Task: estimate the PET-OMAD-S (machine-learned potential) result for the neutral point defect V$_{C}$ (site 1 of 2) in Zr$_{4}$C$_{3}$P (space group P6$_{3}$/mmc, no. 194) (48-atom supercell, elemental reference states).
Answer: formation energy 1.46 eV

Task: estimate the r²SCAN result for the (010) surface of Cs2Li3At5 (space group C2/m) (9.6 Å film).
Answer: electron affinity 1.99 eV

Task: estimate the TM result for GaGe$_{2}$Bi (space group I$\bar{4}$2d, no. 122) (remark: doubtful: it includes the strain energy of another functional's geometry).
Answer: formation energy 0.16 eV/atom

Q: What does HSE give for a Co$_{2}$Ge(001) slab (space group P4/nmm, no. 129) (film 5.8 angstroms in thickness)?
A: The work function is 4.73 eV.